Calculated properties

With SevenNet-l3i5 (machine-learned potential), we obtain for Rh3Al4 [R-3m, #166] (remark: without LO-TO splitting) a top zone-centre optical mode of 329 cm^-1.